r²SCAN predicts that an O atom (bonded to 4 Ga; to 3 Ga without the defect; 3.30 Å from the defect) at interstitial H (charge +1; as a hydroxyl; nearest metals Ga at 2.3 Å, Ga at 2.6 Å, Ga at 2.7 Å, Ga at 2.7 Å and Ga at 2.9 Å) in Ga<sub>2</sub>O<sub>3</sub> with an amorphous structure (remark: not checked against measurements; a learned potential made the glass; without the cell's charged background, about 0.2 eV higher per unit of positive charge; with the core hole its sign may differ) has an initial-state O 1s core-level binding energy shift relative to the O average in the defect-free film of 0.49 eV and an initial-state oxygen 1s core-electron binding energy minus that of the same atom without the defect of 0.43 eV.
r²SCAN predicts that interstitial H (charge -1; with two electrons trapped on metals) in non-crystalline In-Ga oxide of metal composition In:Ga = 2:1 (remark: not checked against measurements; a learned potential made the glass; without the cell's charged background, about 0.2 eV higher per unit of positive charge; with the core hole its sign may differ; most sites may ionize in a larger cell; some sites aren't minima in HSE06; some sites include a lasting rearrangement of the glass; most sites are probably less stable than at charge +1) has an initial-state O 1s core-level shift (CLS) in binding energy versus the same atoms in the pristine host, averaged first over non-OH O within a 4 Å radius of the defect and then over 33 defect sites of -0.05 eV, an initial-state O 1s BE shift (avg. over non-OH O within 4 Å of the defect vs. same atoms without it, min. of 33 sites) of -0.38 eV and a highest of 33 per-site averages of the initial-state O 1s XPS binding energy shift for non-hydroxyl oxygen within 4 Å of the defect, with respect to the same atoms in its absence of 0.17 eV.
r²SCAN predicts that an O atom (bonded to 2 Ga and 1 Zn; 3.94 Å from the defect) at interstitial H (charge -1; as a hydroxyl; nearest metals Zn at 2.3 Å, Ga at 2.4 Å, Ga at 2.5 Å, Zn at 2.6 Å and Ga at 3.3 Å) in non-crystalline Ga-Zn oxide of metal composition Ga:Zn = 2:1 (remark: not checked against measurements; a learned potential made the glass; it may ionize in a larger cell; metals trap two of the electrons; without the cell's charged background, about 0.2 eV higher per unit of positive charge; with the core hole its sign may differ) has an initial-state O 1s core-level binding energy shift relative to the O average in the defect-free film of 0.16 eV and an initial-state oxygen 1s core-electron binding energy minus that of the same atom without the defect of 0.05 eV.
r²SCAN gives an O atom (bonded to 3 Ga; to 1 In and 3 Ga without the defect; 3.93 Å from the defect) at an O vacancy (charge +2; the missing O was bonded to 1 In and 2 Ga; nearest metals Ga at 2.5 Å, In at 2.7 Å, In at 3.4 Å, Ga at 3.6 Å and Ga at 3.7 Å) in non-crystalline In-Ga oxide of metal composition In:Ga = 1:5 (remark: not checked against measurements; a learned potential made the glass; includes a lasting rearrangement of the glass; without the cell's charged background, about 0.2 eV higher per unit of positive charge; with the core hole its sign may differ) an initial-state O 1s core-level binding energy shift relative to the O average in the defect-free film of -0.02 eV and an initial-state oxygen 1s core-electron binding energy minus that of the same atom without the defect of -0.36 eV.
r²SCAN predicts that an O atom (bonded to 1 In and 2 Ga; 2.79 Å from the defect) at an O vacancy holding one H (charge -1; as H on metal; the missing O was bonded to 1 In, 1 Ga and 1 Zn; nearest metals In at 1.8 Å, Zn at 2.1 Å, Ga at 2.3 Å, In at 3.2 Å and In at 3.3 Å) in non-crystalline In–Ga–Zn oxide with [In]:[Ga]:[Zn] = 2:3:1 (remark: not checked against measurements; a learned potential made the glass; it may ionize in a larger cell; metals trap two of the electrons, and in HSE06 such forms are almost never as stable as charge +1; includes a lasting rearrangement of the glass; without the cell's charged background, about 0.2 eV higher per unit of positive charge; with the core hole its sign may differ) has an initial-state O 1s core-level binding energy shift relative to the O average in the defect-free film of 0.10 eV and an initial-state oxygen 1s core-electron binding energy minus that of the same atom without the defect of -0.07 eV.
r²SCAN gives an O atom (bonded to 1 In, 2 Ga and 1 Zn; to 2 Ga and 1 Zn without the defect; 3.16 Å from the defect) at an O vacancy with one H 3.1 Å away (charge -1; as H on metal; the missing O was bonded to 3 Ga; the metals nearest to the vacant site are Ga at 1.6 Å, Ga at 2.3 Å, Ga at 2.6 Å, Ga at 3.0 Å and Zn at 3.2 Å) in non-crystalline In–Ga–Zn oxide with [In]:[Ga]:[Zn] = 1:4:1 (remark: not checked against measurements; a learned potential made the glass; it may ionize in a larger cell; metals trap two of the electrons, and in HSE06 such forms are almost never as stable as charge +1; includes a lasting rearrangement of the glass; without the cell's charged background, about 0.2 eV higher per unit of positive charge; with the core hole its sign may differ) an initial-state O 1s core-level binding energy shift relative to the O average in the defect-free film of -0.03 eV and an initial-state oxygen 1s core-electron binding energy minus that of the same atom without the defect of -0.30 eV.
r²SCAN gives an O atom (bonded to 1 In and 2 Ga; 2.98 Å from the defect) at an O vacancy with one H 4.3 Å away (charge +1; as H on metal; the missing O was bonded to 2 In and 1 Ga; the metals nearest to the vacant site are Ga at 1.9 Å, In at 2.4 Å, In at 2.9 Å, Zn at 3.3 Å and Zn at 4.0 Å) in reduced-density amorphous InGaZnO<sub>4</sub> (ρ = 4.75 g cm⁻³) (remark: not checked against measurements; a learned potential made the glass; without the cell's charged background, about 0.2 eV higher per unit of positive charge; with the core hole its sign may differ) an initial-state O 1s core-level binding energy shift relative to the O average in the defect-free film of 0.34 eV and an initial-state oxygen 1s core-electron binding energy minus that of the same atom without the defect of 0.52 eV.
r²SCAN gives an O atom (bonded to 3 In and 1 Ga; 2.66 Å from the defect) at an O vacancy with one H 2.3 Å away (charge -1; as H on metal; the missing O was bonded to 2 In and 2 Ga; the metals nearest to the vacant site are In at 1.8 Å, Ga at 2.2 Å, In at 2.4 Å, Ga at 2.4 Å and In at 2.8 Å) in amorphous In-Ga-Zn oxide (In:Ga:Zn = 3:2:1) (remark: not checked against measurements; a learned potential made the glass; metals trap two of the electrons, and in HSE06 such forms are almost never as stable as charge +1; without the cell's charged background, about 0.2 eV higher per unit of positive charge; with the core hole its sign may differ) an initial-state O 1s core-level binding energy shift relative to the O average in the defect-free film of 0.67 eV and an initial-state oxygen 1s core-electron binding energy minus that of the same atom without the defect of 0.00 eV.